## magnesium zinc cadmium oxide (Mg2ZnCdO4) (space group No. 115)
PBE+D3 results
effective mass of electrons: 0.25 mₑ

## indium(II) selenide, two-dimensional (2D) nanosheet, -0.5% biaxial strain in its plane
AM05 results
computed direct gap Eg,dir: 1.690 eV

## B6N5As (space group No. 8)
DFT (PBEsol) results
remark: without LO-TO splitting
highest Γ-point phonon frequency: 1100 cm-1

## hafnium zirconium carbide (Hf4ZrC5) (space group No. 139), -1.5% biaxial strain in the (001) plane
PET-OMat-S (machine-learned potential) results
strain energy Es: 9.969 meV per atom
average in-plane normal stress (+ tensile, − compressive): -8.751 GPa